First-principles data

Ga<sub>2</sub>PAs [Pm], Sn atom occupying a P lattice site (site 1 of 4), 1 in every 8 substituted / DFT (PBEsol) (remark: doubtful) / total magnetic moment per cell: 0.332 Bohr magnetons / maximum atom-resolved spin moment: 0.050 Bohr magnetons
In<sub>3</sub>Al<sub>2</sub>Sb<sub>5</sub> (indium aluminum antimonide) [I-4m2], neutral Sb vacancy (next to 2 Al and 2 In), 30-atom host supercell / EV93 (remark: doubtful: the moment doesn't fit the electron count, so bands are partly filled on this k-mesh) / total magnetic moment per cell: 0.515 Bohr magnetons / maximum atom-resolved spin moment: 0.028 Bohr magnetons